Crystal  Symmetry  Functional  Remark  Mixing energy relative to ScGaN2 and ScAlN2 in the R-3m structure [meV/atom]
Sc3AlGa2N6  No. 12  SCAN  doubtful: it includes the strain energy of another functional's geometry  3.533